CaGa3Ni2 in P6/mmm, hexagonal by r²SCAN => density of states at the Fermi energy 0.59 per eV per atom
Au4PdZn5 in P4/mmm, tetragonal by r²SCAN => colour parameter L* 86, color coordinate a* 8, yellowness (b*) 7, chroma C* 10